First-principles data

With CCSD(T)-corrected RPA+rSE//r2SCAN+rVV10, we obtain for EtOH adsorbed on amorphous SiO2 with 4.1 OH per nm² (coverage 0.69 per nm², intact) (remark: this method missed its lab check; one small patch, and a learned potential made the glass; the surface is metastable, as it has a lower form) an Ead (negative values indicate attraction to the surface) of -0.91 eV.
Calculations on 1,2,4-triazole adsorbed on hydroxylated α-Al2O3(0001), with 15.3 bridging OH per nm² (coverage 0.73 per nm², intact) with rev-vdW-DF2//r2SCAN+rVV10 (remark: not checked against measurements) yield an Ead (negative values indicate attraction to the surface) of -0.82 eV.
With r2SCAN+rVV10, we obtain for CH3 adsorbed on Ru(0001) precovered with 1 ML H in fcc hollows (coverage 0.99 per nm², intact) (remark: not checked against measurements; at best metastable, as a reacted form is lower in r2SCAN+rVV10) an Ead (negative values indicate attraction to the surface) of -1.06 eV.
Calculations on AlMe2Cl adsorbed on hydroxylated monoclinic HfO2(-111), with 2.3 terminal OH and 2.3 bridging OH per nm² (coverage 0.76 per nm², intact) with RPA+rSE@PBEsol//r2SCAN+rVV10 (remark: not checked against measurements; counts from the monomer, though the vapour can be largely dimers) yield an Ead (negative values indicate attraction to the surface) of -2.33 eV.
Calculations on HBr on Si(110) terminated by one H atom per surface Si atom (coverage 0.80 per nm², intact) with HSE06-D3//r2SCAN+rVV10 (remark: not checked against measurements) yield an Ead (negative values indicate attraction to the surface) of -0.20 eV.
Calculations on tricarbonyl(2,3-dimethylbutadiene)ruthenium adsorbed on bare Mo(110) (coverage 0.89 per nm², intact) with rev-vdW-DF2 (remark: the same calculation in r2SCAN+rVV10 missed its lab check; at best metastable, as a reacted form is lower in r2SCAN+rVV10) yield an Ead (negative values indicate attraction to the surface) of -5.08 eV.
Calculations on SiCl4 adsorbed on fluorinated monoclinic ZrO2(-111), with 18.0 F per nm² (coverage 0.75 per nm², intact) with ωB97M-V//r2SCAN+rVV10 (remark: not checked against measurements; the surface is metastable, as it has a lower form) yield an Ead (negative values indicate attraction to the surface) of -0.50 eV.
Calculations on Mo(NMe2)4 adsorbed on hydroxylated anatase TiO2(001), with 4.7 terminal OH per nm² (coverage 0.78 per nm², intact) with RPBE-D3//r2SCAN+rVV10 (remark: not checked against measurements; the gap nearly closes, so it's sensitive to the cell and method; the real surface's reconstruction is left out) yield an Ead (negative values indicate attraction to the surface) of -1.01 eV.